DFT results

compound; space group; theory; lowest optical phonon frequency at Γ (imaginary shown as negative) [1/cm]
B8N2AsP3Sb2; C2; SevenNet-0 (machine-learned potential); 116.9